Calculated properties

At the HSE06-D3(BJ)//r²SCAN+rVV10 with a CCSD(T) cluster correction level, the etch step (*CH2)Si(CH3)3 + HCl(g) → *CH3 + SiCl(CH3)3(g) (HCl breaking the last Si-C back bond) on single-silanol-terminated (101) surface of α-cristobalite SiO2 with a hydroxyl density of 4.9 nm⁻² (simulation box with 1.63 nm² in-plane area) (remark: r2SCAN+rVV10 missed its lab check on barriers) shows an activation energy Ea with respect to the adsorbed reactant state of 1.21 eV, a barrier height relative to the separated reactants of 0.89 eV, a reverse barrier height measured from the adsorbed product state of 2.31 eV and an effective activation energy Ea,eff (largest rise from any state to any subsequent state, desorption included) of 1.21 eV.